Simulation summary

We ran HSE on cesium iodide (CsI2) (C2/m) and found that its computed electronic band gap is 2.65 eV.